DFT results

With BEEF-vdW, we obtain for Sb3 Te1 Y4 in Pmm2, no. 25 an energy of formation of -1.2 eV per atom.
With r2SCAN+D3(BJ), we obtain for Hf2Sn2S7Se in P3m1 an energy of formation of -1.2 eV per atom.
Calculations on Lu1 N2 Ta1 in P63/mmc, no. 194 with PET-OMAD-S (machine-learned potential) yield an energy of formation of -1.6 eV per atom.
With PET-OMat-S (machine-learned potential), we obtain for Cu1 Hf1 In1 Pt1 in P4222, no. 93 an energy of formation of -0.5 eV per atom.
Calculations on Co3 Ge1 Ru1 Si3 in R3, no. 146 with MACE-MPA-0 (machine-learned potential) yield an energy of formation of -0.5 eV per atom.
With r2SCAN, we obtain for Al2 In4 N1 Sb5 in Pm, no. 6 an energy of formation of -0.1 eV per atom.
Calculations on Al5 Ti1 Zn2 in C2/m, no. 12 with r2SCAN yield an energy of formation of -0.2 eV per atom.
With HSE06, we obtain for Ge1 O8 Si2 Zr1 in Pm, no. 6 (remark: doubtful: it includes the strain energy of another functional's geometry) an energy of formation of -2.6 eV per atom.
With RPA@r2SCAN, we obtain for SnHgS2 in P-3m1 (remark: doubtful: it includes the strain energy of another functional's geometry) an energy of formation of -0.4 eV per atom.
Calculations on Co3 Fe1 Pt3 in R3m, no. 160 with MACE-MPA-0 (machine-learned potential) yield an energy of formation of 0.0 eV per atom.
With r2SCAN, we obtain for Al6 Ta1 Ti1 in C2/m, no. 12 an energy of formation of -0.4 eV per atom.
With PBEsol, we obtain for P1 S3 Tl1 in Immm, no. 71 an energy of formation of -0.3 eV per atom.
With PBEsol, we obtain for Fe2 Mg1 Pd9 in I4/mmm, no. 139 (I4/mmm site ordering, fraction of unlike pairs = 56%) an energy of formation of -0.2 eV per atom.
With r2SCAN, we obtain for ordered Sr0.5Ca0.5CdO2 in I4/mmm, no. 139 an energy of formation of -1.9 eV per atom.
Calculations on S2 Sn3 Te4 in P3m1, no. 156 with BEEF-vdW (remark: doubtful: it includes the strain energy of another functional's geometry) yield an energy of formation of -0.1 eV per atom.
Calculations on Cr1 O8 Rb3 in I-42m, no. 121 with PBEsol yield an energy of formation of -1.2 eV per atom.